First-principles data

At the DFT (r2SCAN) level, TiGeO4 (I41/amd) shows a bulk modulus B of 230 GPa.

At the phonons alone in r2SCAN, at 300 K level, Zr5Ge3 (#193) shows an electronic mean free path ℓ at T = 300 K from r²SCAN, with any spin–orbit coupling correction included of 6.3 nm and a resistivity due to electron-phonon scattering at 300 K of 42.41 μΩ-cm. In the lab, it shows a resistivity of 166 μΩ cm.

According to r2SCAN+rVV10, without spin-orbit coupling, over all directions, ScInSe3 (#36) has an electron band mass of 0.50 m0.

At the hybrid DFT (HSE06) level, pyrochlore Y2Pt2O7 shows an atomic volume of 11.8 A^3/atom.

According to DFT (r2SCAN), L10 iron palladium has a total magnetic moment per atom of 1.75 Bohr magnetons per atom. In experiments on FePd (disordered fcc, Fm-3m), the saturation moment per atom is 1.5 μB (298 K, atomically disordered).

At the r2SCAN+U, with HSE06's ε∞ level, NbV3O8 (Cm) shows an ε(0) of 15.5.

According to r2SCANh, MgSnAsP (#24) has an atomic volume of 26.1 A^3/atom.

At the the Bethe-Salpeter equation for an X-ray absorption spectrum (on r2SCAN's bands) level, CsPO2S (P-1) (remark: at one of S's 2 sites) shows a X-ray absorption cross section at the first maximum of the sulfur K edge from the Bethe–Salpeter equation of 0.29 Mb.

According to DFT (r2SCAN), Zr5Rh2 (#15) has a calculated density of 7.36 g/cm3, a decomposition energy ΔEd (compound minus competing phases) of 72 meV atom⁻¹, an atomisation energy per atom of 6.05 eV/atom and a N(EF) of 1.05 per eV per atom.

According to DFT (r2SCAN), Cs2NdP5O15 (#9) has a formation enthalpy of -2.60 eV/atom.

According to hybrid DFT (HSE06), AgCdGaTe3 (#8) (temperature: 300) has a lattice thermal conductivity along the c axis at 300 K (BTE, HSE06) of 2.20 W m-1 K-1.

At the r2SCAN+rVV10 level, Pr2BiTe (#141) shows a calculated density of 7.61 g/cm3, a decomposition energy ΔEd (compound minus competing phases) of -5 meV atom⁻¹ and a N(EF) of 0.43 per eV per atom.

According to DFT (r2SCAN), Tb3ReB7 (#63) has an electrical resistivity of a square nanowire 8 nm wide at 300 K (r2SCAN) of 148.8 μΩ-cm.

According to HSEsol, Rb2Te2 (#55) has an ε_inf of 5.15, a frequency of the lowest-lying optic mode at the zone centre of 26 cm^-1 and a highest zone-centre vibrational frequency including the LO shift of 176 cm^-1.

At the r2SCAN+rVV10 level, KGaSb4 (#62) shows a formation enthalpy of -0.31 eV/atom.

At the AMSET without the carriers' screening of phonons (r2SCAN's bands fitted to HSE06's, with spin-orbit coupling) level, ZrS2 (zirconium disulphide) (#164) shows a POP share of the total electron scattering rate at 900 K (pure crystal) of 94 %, an AMSET n-type PF_best/PF_worst at 900 K and the optimal doping for the best axis of 29.2, an n-type PF_max at 900 K (AMSET, best axis) of 34.9 μW/(cm K²), an AMSET n-type conductivity at 900 K for n = 10¹⁹ cm⁻³ of 9 S/cm and an AMSET carrier mobility at an n-type doping level of 10¹⁹ cm⁻³ and T = 900 K of 5 cm² V⁻¹ s⁻¹.